GGA-PBE predicts that AlB2-type zirconium boride (-3.6% equibiaxial strain in (0001)) has a density of states within about 0.2 eV of the Fermi energy of 0.093 states/eV per atom, an E(ε) − E(0) of 50.01 meV per atom and a mean in-plane stress σ$_∥$ (positive = tensile) of -22.53 GPa.

rev-vdW-DF2 gives C$_2$Si$_2$SnZr in P3m1 a density of states within about 0.2 eV of the Fermi energy of 0.344 states/eV per atom.

GGA-PBEsol predicts that L10 NiZn in P4/mmm (+3% equibiaxial strain in (001)) has a density of states within about 0.2 eV of the Fermi energy of 0.491 states/eV per atom, a mean Fermi speed of 5.134 10⁵ m/s, an E(ε) − E(0) of 3.756 meV per atom and a mean in-plane stress σ$_∥$ (positive = tensile) of 1.029 GPa.

r²SCAN predicts that Ag$_5$In$_4$Sn intermetallic in Cm (+1% equibiaxial strain in (010)) has a density of states within about 0.2 eV of the Fermi energy of 0.315 states/eV per atom and a mean in-plane stress σ$_∥$ (positive = tensile) of 0.790 GPa.

GGA-PBE predicts that IrCo in P63/mmc (+1.2% biaxial strain in the (0001) plane) (remark: not the ground state) has a density of states within about 0.2 eV of the Fermi energy of 1.438 states/eV per atom, a mean Fermi speed of 3.054 10⁵ m/s, a spin polarization near the Fermi level of -16.91 %, a maximum spin magnetic moment on a single atom of 1.565 μB, an E(ε) − E(0) of 7.005 meV per atom and a mean in-plane stress σ$_∥$ (positive = tensile) of 7.043 GPa.

WC predicts that N$_2$Nb$_4$O in P$\bar{6}$m2 has a density of states within about 0.2 eV of the Fermi energy of 0.549 states/eV per atom.

GGA-PBE predicts that ordered NiGe$_{0.5}$Si$_{0.5}$ in P2$_1$ (-0.5% equibiaxial strain in (001)) has a density of states within about 0.2 eV of the Fermi energy of 0.362 states/eV per atom.

DFT-LDA gives Bi2SbTe3 in P-3m1 (remark: doubtful) a density of states within about 0.2 eV of the Fermi energy of 0.567 states/eV per atom.

r²SCAN gives CNNbTa in Pm (+2% equibiaxial strain in (001)) a density of states within about 0.2 eV of the Fermi energy of 0.542 states/eV per atom.

RPBE+SOC gives ordered Hf$_{0.5}$Ti$_{0.5}$N in P4/mmm (in the HfZrN$_2$ lattice) a density of states within about 0.2 eV of the Fermi energy of 0.451 states/eV per atom and a mean Fermi speed of 6.829 10⁵ m/s.

GGA-PBE predicts that the chromium zinc telluride CrZn$_2$Te$_3$ in Imm2 (at a pressure of 3 GPa) has a density of states within about 0.2 eV of the Fermi energy of 0.386 states/eV per atom, a spin polarization near the Fermi level of 100 % and a maximum spin magnetic moment on a single atom of 3.578 μB.

GGA-PBEsol gives TaSiCSn in Pmm2 (remark: doubtful) a density of states within about 0.2 eV of the Fermi energy of 0.529 states/eV per atom.

WC predicts that CHfSiW in R3m (uniaxial [1$\bar{1}$00] strain of +2%, laterally clamped) has a density of states within about 0.2 eV of the Fermi energy of 0.369 states/eV per atom and a mean Fermi speed of 3.834 10⁵ m/s.

GGA-PBE gives rocksalt yttrium monoarsenide a density of states within about 0.2 eV of the Fermi energy of 0.110 states/eV per atom, a VRH shear modulus G of 52.14 GPa, an E$_{Hill}$ of 127.4 GPa, a single-crystal elastic constant C11 of 179.8 GPa, a single-crystal elastic constant C12 of 24.62 GPa and a single-crystal elastic constant C44 of 39.75 GPa.

rSCAN gives LaB6 in Pm-3m (at 8 GPa) a density of states within about 0.2 eV of the Fermi energy of 0.117 states/eV per atom.

WC predicts that GeSi$_3$Ti$_3$Zr in Pm (-2.25% equibiaxial strain in (001)) has a density of states within about 0.2 eV of the Fermi energy of 0.322 states/eV per atom.

GGA-PBEsol predicts that the lanthanum tungsten arsenide LaWAs$_3$ in R$\bar{3}$c (remark: doubtful) has a density of states within about 0.2 eV of the Fermi energy of 0.449 states/eV per atom.

GGA-PBE predicts that a sheet of ordered NbS$_{1.5}$Se$_{0.5}$ has a density of states within about 0.2 eV of the Fermi energy of 0.831 states/eV per atom.

GGA-PBEsol gives Au$_2$AgCu intermetallic in Fm$\bar{3}$m a density of states within about 0.2 eV of the Fermi energy of 0.279 states/eV per atom and a mean Fermi speed of 12.44 10⁵ m/s.

GGA-PBE gives C$_3$GeSi$_3$Sn in Pmm2 (uniaxial strain ∥ [100]: -3%) a density of states within about 0.2 eV of the Fermi energy of 0.161 states/eV per atom and a σ (uniaxial, tension positive) of -7.951 GPa.

WC predicts that the thallium neodymium telluride TlNdTe$_2$ in R$\bar{3}$m (in the CsNdTe$_2$ lattice) has a density of states within about 0.2 eV of the Fermi energy of 4.072 states/eV per atom, a mean Fermi speed of 0.285 10⁵ m/s, a spin polarization near the Fermi level of 99.60 % and a maximum spin magnetic moment on a single atom of 3.241 μB.

GGA-PBEsol gives CHf$_2$N$_2$Ti in Imm2 (in the Hf$_2$ZrCN$_2$ lattice) a density of states within about 0.2 eV of the Fermi energy of 0.338 states/eV per atom.

GGA-PBEsol gives Mn$_3$Pt intermetallic in Pm$\bar{3}$m (remark: not the ground state) a density of states within about 0.2 eV of the Fermi energy of 1.206 states/eV per atom, a spin polarization near the Fermi level of 15.64 %, a VRH shear modulus G of 194.0 GPa, an E$_{Hill}$ of 476.9 GPa, a single-crystal elastic constant C11 of 471.6 GPa and a single-crystal elastic constant C12 of 204.4 GPa.

GGA-PBE gives Fe3TeO6 in R3 (+1.5% uniaxial strain along [0001], other dimensions held) a density of states within about 0.2 eV of the Fermi energy of 0.741 states/eV per atom, a spin polarization near the Fermi level of -35.96 %, a maximum spin magnetic moment on a single atom of 3.661 μB, an E(ε) − E(0) of 1.306 meV per atom and a σ (uniaxial, tension positive) of 2.678 GPa.